Calculated properties

Compound, Symmetry, Functional, Formation enthalpy [eV/atom]
La4PNTe2, P2/m, r²SCAN+rVV10, -1.7
Ti6In2N, "P4/mmm, No. 123", DFT (r2SCAN), -0.6